With r²SCAN50+SOC, we obtain for CsCdTlCl6 (P312) (-0.75% biaxial strain in the (0001) plane) a calculated minimum direct energy gap of 6.543 eV.